## bare Ni(111), ordered monolayer of the thiol C18H38S (R-SH → RS* + ½ H2, R = octadecyl), 5.5 molecules per nm², 2 per cell
r2SCAN+rVV10 on rev-vdW-DF2 geometries results
remark: this kind of calculation missed its lab check; such changes were mostly too negative
change in work function after coating (Δφ): -1.68 eV

## bare tetragonal SrTiO3(001), SrO-ended, ordered monolayer of the carboxylic acid C19H38O2 (R-COOH → RCOO* + H*, R = octadecyl, H* on a surface anion), 3.3 molecules per nm², 1 per cell
r2SCAN+rVV10 on rev-vdW-DF2 geometries results
remark: this kind of calculation missed its lab check; such changes were mostly too negative
ΔΦ (vacuum level shift, no band bending): 1.64 eV

## bare (10-10)-oriented GaN surface, ordered monolayer of the alcohol C18H38O (R-OH → RO* + H*, R = octadecyl, H* on a surface anion), 2.43 molecules per square nanometre, with 2 in the computational cell
BEEF-vdW on rev-vdW-DF2 geometries results
remark: this kind of calculation missed its lab check; such changes were mostly too negative
ΔΦ (vacuum level shift, no band bending): -0.17 eV

## bare rutile GeO2(110), ordered monolayer of the sulfonic acid C10H5F17O3S (R-SO3H → RSO3* + H*, R = 1H,1H,2H,2H-perfluorodecyl, H* on a surface anion), 3.74 molecules per nm², 2 per cell
optB88-vdW on rev-vdW-DF2 geometries results
remark: this kind of calculation missed its lab check; sensitive to the slab's thickness; such changes were mostly too negative
ΔΦ (vacuum level shift, no band bending): -0.18 eV